[transition-state theory on optB88-vdW//r²SCAN+rVV10] clean NiSi(010) (Pnma setting, b the shortest axis), reaction MoO2Cl2 → MoOCl2* + O* at a full inhibitor layer of butanethiol (bound by BuSH → C4H9S* + H*; 4.4 per nm²), less one molecule per cell,, surface cell area 1.13 nm², p = 10 Pa (remark: not checked against measurements; from a constrained structure, not a true saddle; the rate leaves out the wait in a deeper state, so may be far too fast; the reference layer relaxed to a lower form; the slab has a lower form; the top may be a constrained point on the way into the layer; with estimated vibrations): log10 of the net rate per site in s⁻¹, ignoring competing reactions (250 °C) = 1.8, log10 of the net rate per site in s⁻¹, ignoring competing reactions (400 °C) = 0.3, log10 of the net rate per site in s⁻¹, ignoring competing reactions (550 °C) = -2.3
[transition-state theory on rev-vdW-DF2//r²SCAN+rVV10] hydroxylated hexagonal La2O3(0001), with 10.0 OH per nm², reaction [C4H9S]* + HfCl4 → Cl* + [C4H9S]HfCl3 at a full inhibitor layer of butanethiol (bound by BuSH + OH* → C4H9S* + H2O; 5.8 per nm²), 1.20 nm² cell, gas at 10 Pa (remark: not checked against measurements; a higher saddle may lie on the way; from a constrained structure, not a true saddle; other bonds change too; the slab has a lower form; the surface has many forms, and lower ones may exist; with estimated vibrations): log10 of the net rate per site in s⁻¹, ignoring competing reactions (150 °C) = -29.2, log10 of the net rate per site in s⁻¹, ignoring competing reactions (250 °C) = -24.1, log10 of the net rate per site in s⁻¹, ignoring competing reactions (350 °C) = -20.6
[transition-state theory on rev-vdW-DF2//r²SCAN+rVV10] clean Ru(0001), reaction [C6H17N2Si]* + Ru(cymene)(chd) → [C6H17N2Si]Ru(cymene)* + chd (Ru(cymene)(chd) = (1,3-cyclohexadiene)(p-cymene)ruthenium) at a full inhibitor layer of bis(dimethylamino)dimethylsilane (bound by SiMe2(NMe2)2 → SiC6H17N2* + ½ H2; 1.9 per nm²), surface cell area 1.57 nm², p = 10 Pa (remark: not checked against measurements; no saddle was found; the products lie above the transition state; with estimated vibrations): log10 of the net rate per site in s⁻¹, ignoring competing reactions (150 °C) = -29.7, log10 of the net rate per site in s⁻¹, ignoring competing reactions (250 °C) = -23.7, log10 of the net rate per site in s⁻¹, ignoring competing reactions (350 °C) = -19.6
[transition-state theory on r²SCAN+rVV10] (0001) surface of wurtzite CoO bearing 5.7 bridging OH groups per square nanometre, representing cobalt native oxide, reaction O-[C6H11]* + MoO2Cl2 → O-MoOCl2(O[C6H11])* at a full inhibitor layer of 3-hexyne (bound by hexyne + H* → C6H11*; 2.8 per nm²), less one molecule per cell,, surface cell area 1.40 nm², p = 10 Pa (remark: not checked against measurements; an unconfirmed saddle; its electronic state is in doubt; other bonds change too; the product can fall back, so it assumes a further step that takes 1 s; with estimated vibrations): log10 of the net rate per site in s⁻¹, ignoring competing reactions (250 °C) = -5.8, log10 of the net rate per site in s⁻¹, ignoring competing reactions (400 °C) = -2.3, log10 of the net rate per site in s⁻¹, ignoring competing reactions (550 °C) = -2.3
[transition-state theory on r²SCAN+rVV10] bare TaN(100) (cubic, distorted), reaction Hf(NMe2)4 → C8H23HfN4* + H* (by C-H scission, on the surface's metal atoms; Hf(NMe2)4 = tetrakis(dimethylamido)hafnium) at a full inhibitor layer of ethanol (bound by EtOH → C2H5O* + ½ H2; 7.8 per nm²), surface cell area 1.54 nm², p = 10 Pa (remark: not checked against measurements; from a constrained structure, not a true saddle; its electronic state is in doubt; the final products' energy is unknown; the ideal slab's distortion is peculiar to this cell; with estimated vibrations): log10 of the net rate per site in s⁻¹, ignoring competing reactions (150 °C) = -57.7, log10 of the net rate per site in s⁻¹, ignoring competing reactions (250 °C) = -48.3, log10 of the net rate per site in s⁻¹, ignoring competing reactions (350 °C) = -42.0
[transition-state theory on HSE06-D3(BJ)//r²SCAN+rVV10] a-Si₃N₄ with an areal density of 4.3 per nm² for NH₂ and 4.3 per nm² for NH, reaction N-H* + SiCl4 → N-SiCl3* + HCl, surface cell area 1.16 nm², p = 10 Pa (remark: r2SCAN+rVV10 missed its lab check on sticking probabilities; a lower path may exist; an adduct forms first, over the path's highest saddle; includes a surface proton's move; its edge-sharing tetrahedra may be unusually reactive; one patch of a glass that a learned potential made; the adsorbed by-product has given its proton to another atom; the slab has a lower form): log10 of the net rate per site in s⁻¹, ignoring competing reactions (150 °C) = 3.6, log10 of the net rate per site in s⁻¹, ignoring competing reactions (250 °C) = 3.0, log10 of the net rate per site in s⁻¹, ignoring competing reactions (350 °C) = 2.6, log10 of the net rate per site in s⁻¹, ignoring competing reactions (450 °C) = 2.3
[transition-state theory on optB88-vdW//r²SCAN+rVV10] bare Mo(110), reaction Si(NCO)4 → Si(NCO)3* + NCO* at a full inhibitor layer of aniline (bound by aniline → C6H6N* + ½ H2; 2.6 per nm²), 1.54 nm² cell, gas at 10 Pa (remark: not checked against measurements; an unconfirmed saddle; the product can fall back, so it assumes a further step that takes 1 s; with estimated vibrations): log10 of the net rate per site in s⁻¹, ignoring competing reactions (150 °C) = -23.2, log10 of the net rate per site in s⁻¹, ignoring competing reactions (250 °C) = -22.6, log10 of the net rate per site in s⁻¹, ignoring competing reactions (350 °C) = -22.1
[transition-state theory on optB88-vdW//r²SCAN+rVV10] amorphous HfO₂ with 6.7 OH/nm², reaction C2H5S2* → C2H4S + S* + H* at a full inhibitor layer of 1,2-ethanedithiol (bound by ethanedithiol + OH* → C2H5S2* + H2O; 3.3 per nm²), cell footprint 1.19 nm² (remark: r2SCAN+rVV10 missed its lab check on layers' densities and losses; one patch of a glass that a learned potential made; the loss may only thin the layer; with estimated vibrations): log10 of the net rate per site in s⁻¹, ignoring competing reactions (150 °C) = -12.1, log10 of the net rate per site in s⁻¹, ignoring competing reactions (250 °C) = -7.2, log10 of the net rate per site in s⁻¹, ignoring competing reactions (350 °C) = -3.8, log10 of the net rate per site in s⁻¹, ignoring competing reactions (450 °C) = -1.4
[transition-state theory on rev-vdW-DF2//r²SCAN+rVV10] bare Cu(111), reaction [C8H17O3P]H* + Ru(EtCp)2 → [C8H17O3P]Ru(EtCp)* + EtCpH (Ru(EtCp)2 = bis(ethylcyclopentadienyl)ruthenium) at a full inhibitor layer of octylphosphonic acid (bound by OctPO3H2 → PC8H18O3* + ½ H2; 5.4 per nm²), 1.48 nm² cell, gas at 10 Pa (remark: not checked against measurements; from a constrained structure, not a true saddle; the final products' energy is unknown; with estimated vibrations): log10 of the net rate per site in s⁻¹, ignoring competing reactions (150 °C) = -131.6, log10 of the net rate per site in s⁻¹, ignoring competing reactions (250 °C) = -106.6, log10 of the net rate per site in s⁻¹, ignoring competing reactions (350 °C) = -89.5
[transition-state theory on r²SCAN+rVV10] amorphous MoO3 with 4.1 OH per nm² (a model of molybdenum's native oxide), reaction O-H* + HfCl4 → O-HfCl3* + HCl at a full inhibitor layer of pyridine (bound by pyridine → C5H4N* + H*; 2.0 per nm²), 1.46 nm² cell, gas at 10 Pa (remark: not checked against measurements; a structure isn't fully relaxed; from a constrained structure, not a true saddle; its electronic state is in doubt; one patch of a glass that a learned potential made; with estimated vibrations): log10 of the net rate per site in s⁻¹, ignoring competing reactions (150 °C) = 3.4
[transition-state theory on rev-vdW-DF2//r²SCAN+rVV10] amorphous SiO₂ (4.1 OH per nm²) that has undergone O-H* + WCl₅ → O-WCl₄* + HCl, reaction WCl4* + H2 → WHCl3* + HCl, surface cell area 1.45 nm², p = 10 Pa (remark: not checked against measurements; one patch of a glass that a learned potential made; the precursor's own reaction is doubtful; the saddle may be that of another motion; the slab has a lower form): log10 of the net rate per site in s⁻¹, ignoring competing reactions (150 °C) = -9.3, log10 of the net rate per site in s⁻¹, ignoring competing reactions (250 °C) = -6.5, log10 of the net rate per site in s⁻¹, ignoring competing reactions (350 °C) = -4.6, log10 of the net rate per site in s⁻¹, ignoring competing reactions (450 °C) = -3.3
[transition-state theory on rev-vdW-DF2//r²SCAN+rVV10] W(110) with a (2×1) array of threefold-coordinated O adatoms at a coverage of 0.5 ML, reaction Hf(NMe2)4 → C8H23HfN4* + H* (by C-H scission, on the surface's metal atoms; Hf(NMe2)4 = tetrakis(dimethylamido)hafnium) at a full inhibitor layer of aniline (bound by aniline → C6H6N* + ½ H2; 3.5 per nm²), surface cell area 1.70 nm², p = 10 Pa (remark: not checked against measurements; a product has no bond to the surface, and might desorb; assumes that the H is carried off; with estimated vibrations): log10 of the net rate per site in s⁻¹, ignoring competing reactions (150 °C) = -23.2, log10 of the net rate per site in s⁻¹, ignoring competing reactions (250 °C) = -20.1, log10 of the net rate per site in s⁻¹, ignoring competing reactions (350 °C) = -18.0
[transition-state theory on r²SCAN+rVV10] clean TiN (100) facet, reaction MoCl5 → MoCl4* + Cl* at a full inhibitor layer of phenylphosphonic acid (bound by PhPO3H2 → PC6H6O3* + ½ H2; 4.5 per nm²), less one molecule per cell,, surface cell area 1.78 nm², p = 10 Pa (remark: not checked against measurements; a product has no bond to the surface, and might desorb; each molecule is taken to wait as the bound ion; from a constrained structure, not a true saddle; the adsorbed precursor is ionized, so this holds only at about one per cell; the product can fall back, so it assumes a further step that takes 1 s; the top may be a constrained point on the way into the layer; with estimated vibrations): log10 of the net rate per site in s⁻¹, ignoring competing reactions (250 °C) = 1.1, log10 of the net rate per site in s⁻¹, ignoring competing reactions (400 °C) = 0.4, log10 of the net rate per site in s⁻¹, ignoring competing reactions (550 °C) = -0.6
[transition-state theory on optB88-vdW//r²SCAN+rVV10] pristine Si–Co–Si trilayer-terminated CoSi₂(111), reaction MoCl5 → MoCl4* + Cl* at a full inhibitor layer of aniline (bound by aniline → C6H6N* + H*; 3.6 per nm²), less one molecule per cell,, surface cell area 1.10 nm², p = 10 Pa (remark: not checked against measurements; from a constrained structure, not a true saddle; with estimated vibrations): log10 of the net rate per site in s⁻¹, ignoring competing reactions (250 °C) = 4.1, log10 of the net rate per site in s⁻¹, ignoring competing reactions (400 °C) = 4.1, log10 of the net rate per site in s⁻¹, ignoring competing reactions (550 °C) = 1.8
[transition-state theory on optB88-vdW//r²SCAN+rVV10] clean Co(0001), reaction [C4H9S]* + CoCp2 → C5H5* + [C4H9S]Co(C5H5) (CoCp2 = bis(cyclopentadienyl)cobalt) at a full inhibitor layer of butanethiol (bound by BuSH → C4H9S* + ½ H2; 6.1 per nm²), less one molecule per cell,, surface cell area 1.47 nm², p = 10 Pa (remark: not checked against measurements; a structure isn't fully relaxed; an inhibitor lifts off the surface, over an unknown barrier; from a constrained structure, not a true saddle; its electronic state is in doubt; the final products' energy is unknown; with estimated vibrations): log10 of the net rate per site in s⁻¹, ignoring competing reactions (150 °C) = -24.6, log10 of the net rate per site in s⁻¹, ignoring competing reactions (250 °C) = -20.1, log10 of the net rate per site in s⁻¹, ignoring competing reactions (350 °C) = -17.1
[transition-state theory on HSE06-D3(BJ)//r²SCAN+rVV10] product state of O-H* + Mo(cht)(CO)₃ → O-Mo(CO)₃(cht·H)* on amorphous TiO₂ with 4.1 OH per nm², reaction Mo(CO)3(cht·H)* + H2 → Mo(CO)2(cht·H)(H2)* + CO, surface cell area 1.46 nm², p = 10 Pa (remark: not checked against measurements; a lower path may exist; one patch of a glass that a learned potential made; the ligand could probably leave far faster unaided): log10 of the net rate per site in s⁻¹, ignoring competing reactions (150 °C) = -5.2, log10 of the net rate per site in s⁻¹, ignoring competing reactions (250 °C) = -3.3, log10 of the net rate per site in s⁻¹, ignoring competing reactions (350 °C) = -2.1, log10 of the net rate per site in s⁻¹, ignoring competing reactions (450 °C) = -1.2
[transition-state theory on r²SCAN+rVV10] unpassivated a-Al₂O₃ slab without adsorbates, reaction Ru(tmm)(CO)3 → Ru(tmm)(CO)2* + CO (Ru(tmm)(CO)3 = tricarbonyl(trimethylenemethane)ruthenium) at a full inhibitor layer of aniline (bound by aniline → C6H6N* + H*; 2.7 per nm²), surface cell area 1.11 nm², p = 10 Pa (remark: not checked against measurements; an unconfirmed saddle; one patch of a glass that a learned potential made; with estimated vibrations): log10 of the net rate per site in s⁻¹, ignoring competing reactions (150 °C) = -20.6, log10 of the net rate per site in s⁻¹, ignoring competing reactions (250 °C) = -16.6, log10 of the net rate per site in s⁻¹, ignoring competing reactions (350 °C) = -13.8
[transition-state theory on rev-vdW-DF2//r²SCAN+rVV10] Si(100)-(2×1), with one H on each dimer atom, carrying the product of Si-H* + Ru(C6H6)(chd) → Si-Ru(C6H6)(chd·H)*, reaction Ru(C6H6)(chd·H)* + H2 → RuH(C6H6)* + chd·H2, 1.18 nm² cell, gas at 10 Pa (remark: not checked against measurements; a higher saddle may lie on the way; a lower path may exist; the saddle covers only part of the step): log10 of the net rate per site in s⁻¹, ignoring competing reactions (150 °C) = -7.3, log10 of the net rate per site in s⁻¹, ignoring competing reactions (250 °C) = -5.1, log10 of the net rate per site in s⁻¹, ignoring competing reactions (350 °C) = -3.7, log10 of the net rate per site in s⁻¹, ignoring competing reactions (450 °C) = -2.6
[transition-state theory on optB88-vdW//r²SCAN+rVV10] hydroxylated monoclinic ZrO2(-111), with 4.5 bridging OH per nm², carrying the product of Ru(dmbd)(CO)3 → Ru(dmbd)(CO)2* + CO, reaction Ru(dmbd)(CO)2* + H2 → Ru(dmbd)(CO)(H2)* + CO, surface cell area 1.33 nm², p = 10 Pa (remark: not checked against measurements): log10 of the net rate per site in s⁻¹, ignoring competing reactions (150 °C) = -15.0, log10 of the net rate per site in s⁻¹, ignoring competing reactions (250 °C) = -11.4, log10 of the net rate per site in s⁻¹, ignoring competing reactions (350 °C) = -9.0, log10 of the net rate per site in s⁻¹, ignoring competing reactions (450 °C) = -7.2
[transition-state theory on r²SCAN+rVV10] bare Rh(111), reaction Hf(NMe2)4 → C8H23HfN4* + H* (by C-H scission; Hf(NMe2)4 = tetrakis(dimethylamido)hafnium) at a full inhibitor layer of butanethiol (bound by BuSH → C4H9S* + ½ H2; 7.0 per nm²), 0.99 nm² cell, gas at 10 Pa (remark: not checked against measurements; a surface atom is drawn up, over an unknown barrier; from a constrained structure, not a true saddle; r2SCAN+rVV10's magnetism here may be an artefact; the final products' energy is unknown; with estimated vibrations): log10 of the net rate per site in s⁻¹, ignoring competing reactions (150 °C) = -87.3, log10 of the net rate per site in s⁻¹, ignoring competing reactions (250 °C) = -71.9, log10 of the net rate per site in s⁻¹, ignoring competing reactions (350 °C) = -61.4
[transition-state theory on r²SCAN+rVV10] bare C54-phase TiSi₂(001), reaction Hf(NMe2)4 → C8H23HfN4* + H* (by C-H scission; Hf(NMe2)4 = tetrakis(dimethylamido)hafnium) at a full inhibitor layer of trimethoxy(propyl)silane (bound by Si(nPr)(OMe)3 → SiC5H13O2* + CH3O*; 1.3 per nm²), surface cell area 1.57 nm², p = 10 Pa (remark: not checked against measurements; an unconfirmed saddle; assumes that the H is carried off; the slab has a lower form; with estimated vibrations): log10 of the net rate per site in s⁻¹, ignoring competing reactions (150 °C) = -7.7, log10 of the net rate per site in s⁻¹, ignoring competing reactions (250 °C) = -7.6, log10 of the net rate per site in s⁻¹, ignoring competing reactions (350 °C) = -7.6
[transition-state theory on optB88-vdW//r²SCAN+rVV10] clean TiC (100) facet, reaction Ru(tmm)(CO)3 → Ru(tmm)(CO)2* + CO* (Ru(tmm)(CO)3 = tricarbonyl(trimethylenemethane)ruthenium) at a full inhibitor layer of butanethiol (bound by BuSH → C4H9S* + H*; 2.5 per nm²), surface cell area 1.21 nm², p = 10 Pa (remark: not checked against measurements; an unconfirmed saddle; the product can fall back, so it assumes a further step that takes 1 s; with estimated vibrations): log10 of the net rate per site in s⁻¹, ignoring competing reactions (150 °C) = -8.6, log10 of the net rate per site in s⁻¹, ignoring competing reactions (250 °C) = -9.9, log10 of the net rate per site in s⁻¹, ignoring competing reactions (350 °C) = -10.7
[transition-state theory on optB88-vdW//r²SCAN+rVV10] hydrogen-terminated 4H-SiC(0001) surface with one H bonded to each topmost Si, reaction Si-H* + HfCp(NMe2)3 → Si-Hf(C5H5)(NMe2)2* + HNMe2 (HfCp(NMe2)3 = (cyclopentadienyl)tris(dimethylamido)hafnium), surface cell area 0.98 nm², p = 10 Pa (remark: r2SCAN+rVV10 missed its lab check on sticking probabilities; from a constrained structure, not a true saddle; on the hexagonally stacked one of this polytype's two terraces; with estimated vibrations): log10 of the net rate per site in s⁻¹, ignoring competing reactions (150 °C) = -16.7, log10 of the net rate per site in s⁻¹, ignoring competing reactions (250 °C) = -14.4, log10 of the net rate per site in s⁻¹, ignoring competing reactions (350 °C) = -12.7, log10 of the net rate per site in s⁻¹, ignoring competing reactions (450 °C) = -11.5